Simulation summary

crystal; symmetry; functional; formation energy from the elements [eV per atom]
Sr6RhIr; C2/m; r2SCAN+rVV10; -0.12